When a Ga atom (bonded to 4 O; 3.95 Å from the defect) at an O vacancy (charge 0; the missing O was bonded to 3 In; nearest metals In at 1.8 Å, In at 2.0 Å, In at 2.6 Å, Ga at 3.4 Å and Ga at 4.0 Å) in In-Ga-Zn oxide (amorphous, 1:2:1 metal atomic ratio) is calculated with HSE06 on r2SCAN geometries (remark: such values missed their lab check; a learned potential made the glass; includes a lasting rearrangement of the glass), the ⁷¹Ga quadrupole coupling constant (C_Q) is -9.9 MHz.
When a Ga atom (bonded to 4 O; to 5 O without the defect; 2.44 Å from the defect) at an O vacancy (charge +2; the missing O was bonded to 3 Ga; nearest metals Ga at 1.8 Å, Ga at 2.2 Å, Ga at 2.4 Å, Ga at 2.4 Å and Ga at 3.2 Å) in amorphous Ga2O3 is calculated with DFT-r2SCAN (remark: such values missed their lab check; a learned potential made the glass; includes a lasting rearrangement of the glass), the ⁷¹Ga quadrupole coupling constant (C_Q) is 14.1 MHz and the EFG asymmetry parameter η is 0.21.
We ran HSE06 on r2SCAN geometries on a Ga atom (bonded to 4 O; 2.25 Å from the defect) at an O vacancy (charge +2; the missing O was bonded to 2 Ga and 1 Zn; nearest metals Ga at 2.2 Å, Zn at 2.3 Å, Ga at 2.6 Å, Zn at 3.0 Å and Ga at 3.3 Å) in amorphous InGaZnO4 of low density (5.24 g/cm³) (remark: such values missed their lab check; a learned potential made the glass; the structure isn't a minimum in HSE06; includes a lasting rearrangement of the glass) and found that its ⁷¹Ga quadrupole coupling constant (C_Q) is 19.8 MHz.
We ran HSE06 on r2SCAN geometries on a Ga atom (bonded to 4 O at 1.85 to 1.94 Å) in In-Ga-Zn oxide (amorphous, 1:1:2 metal atomic ratio) (defect-free, quenched sample 1) (remark: such values missed their lab check; a learned potential made the glass) and found that its ⁷¹Ga quadrupole coupling constant (C_Q) is 15.8 MHz.
We ran r2SCAN with semicore states on a Ga atom (bonded to 4 O at 1.82 to 1.87 Å) (the 3rd highest in coupling of 3 such) in amorphous In-Ga oxide (In:Ga = 1:1) (defect-free, quenched sample 4) (remark: such values missed their lab check; a learned potential made the glass) and found that its ⁷¹Ga quadrupole coupling constant (C_Q) is 16.1 MHz.
We ran LAK on r2SCAN geometries on a Ga atom (bonded to 4 O; to 5 O without the defect; 2.53 Å from the defect) at an O vacancy (charge 0; the missing O was bonded to 2 In and 2 Ga; nearest metals In at 2.0 Å, In at 2.0 Å, Ga at 2.1 Å, Ga at 2.5 Å and Ga at 3.1 Å) in amorphous indium-gallium oxide (1:5 In:Ga) (remark: such values missed their lab check; a learned potential made the glass) and found that its ⁷¹Ga quadrupole coupling constant (C_Q) is 25.0 MHz.
When a Ga atom (bonded to 4 O; 3.05 Å from the defect) at an O vacancy holding two H (charge 0; as two H on metals; the missing O was bonded to 1 Ga and 3 Zn; nearest metals Ga at 1.8 Å, Zn at 2.0 Å, Zn at 2.2 Å, Zn at 2.2 Å and Ga at 3.0 Å) in In-Ga-Zn oxide (amorphous, 1:3:2 metal atomic ratio) is calculated with LAK on r2SCAN geometries (remark: such values missed their lab check; a learned potential made the glass), the ⁷¹Ga quadrupole coupling constant (C_Q) is 16.2 MHz.
When a Ga atom (bonded to 4 O at 1.80 to 1.91 Å) in amorphous In-Ga-Zn oxide (In:Ga:Zn = 2:1:1) (defect-free, quenched sample 3) is calculated with LAK on r2SCAN geometries (remark: such values missed their lab check; a learned potential made the glass), the ⁷¹Ga quadrupole coupling constant (C_Q) is 21.5 MHz.
We ran LAK on r2SCAN geometries on a Ga atom (bonded to 4 O; 3.14 Å from the defect) at an O vacancy (charge +2; the missing O was bonded to 2 In and 1 Ga; nearest metals Ga at 2.2 Å, In at 2.5 Å, In at 2.6 Å, Ga at 3.1 Å and In at 3.4 Å) in amorphous In-Ga-Zn oxide (In:Ga:Zn = 1:4:1) (remark: such values missed their lab check; a learned potential made the glass) and found that its ⁷¹Ga quadrupole coupling constant (C_Q) is 28.7 MHz.
We ran HSE06 on r2SCAN geometries on a Ga atom (bonded to 4 O; 3.96 Å from the defect) at an O vacancy holding one H (charge -1; as H on metal; the missing O was bonded to 1 Ga and 3 Zn; nearest metals Zn at 1.4 Å, Zn at 1.4 Å, Zn at 1.6 Å, Zn at 3.4 Å and Zn at 3.4 Å) in In-Ga-Zn oxide (amorphous, 1:3:6 metal atomic ratio) (remark: such values missed their lab check; a learned potential made the glass; metals trap two of the electrons, and in HSE06 such forms are almost never as stable as charge +1) and found that its ⁷¹Ga quadrupole coupling constant (C_Q) is -21.9 MHz.